Within DD-RSH-CAM, interstitial Na in alpha-SnO (P4/nmm) (remark: a lower state may be missing; this method missed its lab check) is found to have a most positive thermodynamically stable charge state of 1 e and a minimum stable charge state of 0.00 e. the gas-phase electron–TeO2Cl collision process yielding the TeO2⁺ fragment ion, a neutral Cl atom and 2 free electrons was studied in PBE0-D3(BJ)//ωB97X-D3(BJ) (remark: not checked against measurements), where its thermochemical threshold at 0 K equals 12.06 eV. rutile-phase TiO2 with 1 substitutional Sn on the Ti sublattice per 8-formula-unit supercell (film orientation (110), coherent with IrO2 substrate, space group P1, ideal rutile basis with a ≤ b) was studied in GGA-PBEsol (remark: the same calculation in PBEsol on the r2SCAN+rVV10 structure missed its lab check), where its ε∞ along a equals 6.91, its ε∞ along b equals 6.92 and its high-frequency relative permittivity parallel to the c axis equals 7.66. Within r2SCAN on r2SCAN+rVV10 geometries, an O atom (in Cl3H2HfO3Ti; bonded to H, Hf and Ti) of the adsorbed product of the step Hf-O-H* + TiCl4 → Hf-O-TiCl3* + HCl (earlier: HfCl4 binds at O-H and loses Cl as HCl, then H2O replaces the grafted group's Cl with OH, releasing HCl (three times)) on (101) surface of α-cristobalite SiO2 with a single-silanol density of 4.9 nm⁻² (areal coverage of 0.61 per square nanometer) (remark: the product may have lower forms) is found to have a ground-state Bader charge of O of -1.30 e, a Bader charge on core-ionised O, counting the hole's positive charge of -0.96 e and a Bader electron gain ΔN of the adsorbate in response to core ionization (overestimates the transferred charge) of 0.14. The adsorbed product of the step Si-H* + SiCl4 → Si-SiCl3* + HCl on Si(100)-(2×1) with two H atoms per dimer, one at each end (areal coverage of 0.85 per square nanometer) was studied in r2SCAN on r2SCAN+rVV10 geometries (remark: the product may have lower forms), where its adsorbate-induced vacuum level shift relative to the adsorbate-free surface equals 0.35 eV. Within HSEsol, F on O's site next to Mg on Ga's site in β-Ga2O3 (C2/m) (in its lowest form at each charge) (remark: the supercell may bias an open shell's anisotropy; not checked against measurements) is found to have a lowest principal elastic dipole moment at charge +1 and EF = Ev (positive sign: defect expands the lattice) of 3.1 eV, an intermediate principal value of the elastic dipole tensor (positive = expansive) for charge state +1, Fermi level at the VBM of 6.2 eV and a largest principal value of the elastic dipole tensor in charge state +1 with the Fermi level at the VBM (positive for lattice expansion) of 7.4 eV. Within B3LYP-D4/C-PCM with no outer waters, aqueous [SnCl2(OH)2]²⁻ (seesaw, singlet) is found to have a shortest tin–chlorine bond length of 2.739 Å, a length of the longest tin–chlorine bond of 2.990 Å and a tin–hydroxide bond length of 2.134 Å. A Cl atom (in Cl3H2NTa; bonded to Ta; one of 3 alike) of the adsorbed product of the step N-TaCl4* + NH3 → N-TaCl3(NH2)* + HCl (earlier: TaCl5 binds at N-H and loses Cl as HCl) on Si3N4(0001) (β phase, NH2: 6.0 nm⁻², NH: 6.0 nm⁻²) (areal coverage of 0.67 per square nanometer) was studied in r2SCAN+rVV10 (remark: the product may have lower forms), where its d(Cl–Ta) equals 2.38 Å and its vertical offset Δz from the highest non-H atom of the pre-adsorption surface equals 2.4 Å.